Calculated properties

With optB88-vdW//r2SCAN+rVV10, we obtain for the reaction O-H* + Ru(EtCp)2 → O-Ru(EtCp)* + EtCpH (Ru(EtCp)2 = bis(ethylcyclopentadienyl)ruthenium) at a full inhibitor layer of methanesulfonic acid (bound by MeSO3H + OH* → CH3SO3* + H2O; 0.7 per nm²) on methylated amorphous SiO$_{2}$ with 2.8 × 10¹⁴ Si-CH$_{3}$/cm² and 1.4 × 10¹⁴ OH/cm² (SiOCH model) (1.45 nm² cell) (remark: not checked against measurements; one patch of a glass that a learned potential made; the slab may have a lower form) a transition-state energy (relative to the separated reactants) of 1.37 eV, an activation barrier (from the adsorbed state) of 2.24 eV, a shift of the transition-state energy by the inhibitor (inhibited less uninhibited surface, each at its best site) of 0.56 eV, a reaction energy (from the separated reactants to the adsorbed products) of 0.56 eV and a reaction energy (from the separated reactants to the separated products) of 1.99 eV.
Calculations on the reaction TiCl4 → TiCl3* + Cl* at a full inhibitor layer of aniline (bound by aniline → C6H6N* + ½ H2; 1.9 per nm²), less one molecule per cell, on clean Ru(0001) (1.57 nm² cell) with optB88-vdW//r2SCAN+rVV10 (remark: not checked against measurements; from a constrained structure, not a true saddle; other bonds change too) yield a transition-state energy (relative to the separated reactants) of -2.87 eV and a shift of the transition-state energy by the inhibitor (inhibited less uninhibited surface, each at its best site) of -0.20 eV.
With optB88-vdW//r2SCAN+rVV10, we obtain for the reaction N-H* + Ru(tmm)(CO)3 → N-Ru(CO)3(tmm·H)* (Ru(tmm)(CO)3 = tricarbonyl(trimethylenemethane)ruthenium) at a full inhibitor layer of butylamine (bound by BuNH2 → C4H11N*; 1.7 per nm²), less one molecule per cell, on amorphous Si$_{3}$N$_{4}$ with surface densities of 4.3 NH$_{2}$ and 4.3 NH per nm² (1.16 nm² cell) (remark: not checked against measurements; a lower path may exist; from a constrained structure, not a true saddle; its edge-sharing tetrahedra may be unusually reactive; one patch of a glass that a learned potential made; the slab has a lower form; the true top may be higher) a transition-state energy (relative to the separated reactants) of 0.03 eV, an activation barrier (from the adsorbed state) of 0.93 eV and a shift of the transition-state energy by the inhibitor (inhibited less uninhibited surface, each at its best site) of -0.10 eV.
Calculations on the reaction O-H* + HfCpCl3 → O-HfCl3* + CpH (HfCpCl3 = trichloro(cyclopentadienyl)hafnium) at a full inhibitor layer of (dimethylamino)trimethylsilane (bound by SiMe3(NMe2) + H* → SiC3H9* + C2H7N; 2.5 per nm²), less one molecule per cell, on amorphous HfO$_{2}$ with 6.7 OH/nm² (1.19 nm² cell) with HSE06-D3(BJ)//r2SCAN+rVV10 (remark: not checked against measurements; one patch of a glass that a learned potential made) yield a transition-state energy (relative to the separated reactants) of -0.28 eV, an activation barrier (from the adsorbed state) of 1.23 eV, a shift of the transition-state energy by the inhibitor (inhibited less uninhibited surface, each at its best site) of 1.03 eV, a reaction energy (from the separated reactants to the adsorbed products) of -0.71 eV and a reaction energy (from the separated reactants to the separated products) of -0.64 eV.
Calculations on the reaction Mo(PhEt)2 → C16H19Mo* + H* (by C-H scission; Mo(PhEt)2 = bis(ethylbenzene)molybdenum) at a full inhibitor layer of acetic acid (bound by AcOH → C2H3O2* + ½ H2; 7.4 per nm²), less one molecule per cell, on clean W(110) (1.48 nm² cell) with rev-vdW-DF2//r2SCAN+rVV10 (remark: not checked against measurements; an unconfirmed saddle) yield a transition-state energy (relative to the separated reactants) of 1.72 eV, an activation barrier (from the adsorbed state) of 2.24 eV and a shift of the transition-state energy by the inhibitor (inhibited less uninhibited surface, each at its best site) of 4.97 eV.
With rev-vdW-DF2//r2SCAN+rVV10, we obtain for the reaction [C6H6N]* + MoOCl4 → Cl* + [C6H6N]MoOCl3 at a full inhibitor layer of aniline (bound by aniline + OH* → C6H6N* + H2O; 4.5 per nm²) on amorphous Al$_{2}$O$_{3}$ with 7.2 OH/nm² (1.11 nm² cell) (remark: not checked against measurements; a higher saddle may lie on the way; from a constrained structure, not a true saddle; one patch of a glass that a learned potential made; the constraint may raise the top; the slab has a lower form) a transition-state energy (relative to the separated reactants) of 3.07 eV.